At the TASK level, V_O near the a-HfO$_{2}$/a-InGa$_{3}$Zn$_{2}$O$_{8}$ interface (in the amorphous InGa$_{3}$Zn$_{2}$O$_{8}$, 6.3 Å away from interface 1) (remark: one site in one model; a metastable level in HSE06; the glass itself may hold the carrier; a nearby site is lower; a lower state of another sort isn't counted; a lower structure may be missing; the same calculation in HSE06 missed its lab check) shows a +2/+1 trap level above the valence band edge of amorphous InGa$_{3}$Zn$_{2}$O$_{8}$ of 1.99 eV.

According to DFT (r2SCAN), 2 H added to a Ga vacancy near the interface of a-Al$_{2}$O$_{3}$ deposited on a-InGa$_{3}$Zn$_{2}$O$_{8}$ (in the amorphous InGa$_{3}$Zn$_{2}$O$_{8}$, 2.2 Å away from interface 1) (remark: one site in one model; a metastable level in HSE06; the glass itself may hold the carrier; includes a wider rearrangement of the stack; the same calculation in HSE06 missed its lab check) has a +1/0 trap level above the valence band edge of amorphous InGa$_{3}$Zn$_{2}$O$_{8}$ of 1.40 eV.